Simulation summary

According to PET-OMAD-S (machine-learned potential), MgV2S2O4 (space group #12) has a shear modulus (Hill average) of 19.28 GPa, a Young's modulus (Hill average) of 46.69 GPa, a highest zone-centre vibration of the computed cell of 873.7 cm⁻¹, an energy of mixing from MgV2O6 and MgV2S6 in the C2/m structure of 23.73 meV/atom, a Poisson's ratio (Hill average) of 0.211 and a longitudinal speed of sound in a polycrystal of 4.147 km/s.

According to PET-OMat-S (machine-learned potential), Zn8S3SeTe4 (space group #156) has a shear modulus (Hill average) of 21.43 GPa, a Young's modulus (Hill average) of 56.20 GPa, an elastic constant C11 of 80.42 GPa, an elastic constant C12 of 38.90 GPa, an elastic constant C13 of 26.71 GPa and an elastic constant C33 of 101.9 GPa.

At the BLYP level, YAlO2S (space group #99) shows a shear modulus (Hill average) of 65.02 GPa, a Young's modulus (Hill average) of 162.9 GPa, an elastic constant C11 of 215.8 GPa, an elastic constant C12 of 97.64 GPa and an elastic constant C13 of 50.80 GPa.

According to MACE-MPA-0 (machine-learned potential), Mg2CdZnO4 (space group #166) has a shear modulus (Hill average) of 68.03 GPa, a Young's modulus (Hill average) of 176.6 GPa, an elastic constant C11 of 247.2 GPa, an elastic constant C12 of 96.85 GPa, an elastic constant C13 of 88.72 GPa and an elastic constant C33 of 270.4 GPa.